Computed values

compound & symmetry & system & theory & remark & dρ_0/dc (c → 0) [μΩ cm per at.%] \\
\hline
Al$_2$Sc & Fd$\bar{3}$m, #227 & missing scandium atom complexed with nitrogen at an interstitial site, in a hole beside the vacant site & PBEsol + defect scattering theory & not checked against measurements & 46.4 \\
Al$_3$Lu & Pm$\bar{3}$m, #221 & missing lutetium atom complexed with oxygen at an interstitial site & RPBE + defect scattering theory & not checked against measurements & 22.6 \\